| Compound | Symmetry | Theory | Result |
|---|---|---|---|
| CuPdS₂ | Pmna | DFT (r2SCAN) | Cu-site Vzz 2.51 ×10²¹ V/m²; η of the EFG at Cu 0.19; Cu NQCC (absolute value) 13.3 MHz; highest ν_NQR(Cu) 6.71 MHz; S-site Vzz 4.74 ×10²¹ V/m²; η of the EFG at S 0.26 |
| LaInS3 | P21/m | r²SCAN + spin-orbit coupling | valence-band spin splitting Δv 0.00 meV; linear-in-k valence-band spin-splitting parameter 0.00 eV Å; SOC-induced conduction-band spin splitting 0.00 meV; spin-splitting coefficient αCB 0.00 eV Å |
| Cs2RbSbBr6 | P21/c | r²SCAN+rVV10 | Rb NQCC (absolute value) 4.67 MHz; highest ν_NQR(Rb) 2.60 MHz; Sb-site Vzz -1.12 ×10²¹ V/m²; η of the EFG at Sb 0.82; Sb NQCC (absolute value) 14.7 MHz; highest ν_NQR(Sb) 4.01 MHz |
| TlTaI6 | C2/c | r²SCAN+rVV10 | Ta–I nearest-neighbor distance 2.74 Å; Tl–I nearest-neighbor distance 3.51 Å |
| KDyGe2O6 | C2/c | DFT (r2SCAN) | VB1–VB2 splitting 0.03 eV |
| F₆FrInMn | Imma | hybrid DFT (HSE06) | computed direct gap Eg^dir 3.46 eV; computed band gap with SOC 3.41 eV |
| Ba₂CaO₆Sb | R3̄ | DFT (r2SCAN) | Fermi-level DOS including spin-orbit effects 0.54 per eV per atom |
| Cd₂O₃Zn | Imm2 | r²SCAN shifted to the HSE06 gap | computed onset–gap separation (E_onset − E_gap) 0.01 eV; absorption threshold for vertical transitions at α = 10 μm⁻¹ 1.70 eV; direct absorption coefficient at 589 nm 12 per μm; photovoltaic efficiency limit of a 0.5 μm film from direct optical transitions 32.6 % |